Calculated properties

We ran DD-PBE0 on HSE06 geometries on Cu on the Al site in alpha-Al$_{2}$O$_{3}$ (charge +1, spin 1/2, about C1 symmetry, nucleus: Al with 6 O at 1.84 to 1.96 Å, 2.81 Å from the atom with the most spin) and found that its quadrupole coupling eQVzz/h of ²⁷Al is -1.94 MHz and its net spin on the atom (in its Voronoi cell) is -0.002 electrons.